Computed values

PET-OMat-S (machine-learned potential) predicts that RuIrCuAl (No. 99) has a bulk elastic modulus of 196 GPa.